Calculated properties

r2SCAN+U predicts that Cs3 Mn1 O4 in Pnma (remark: the magnetic order is undecided) has a net moment of 0.00 μB/atom.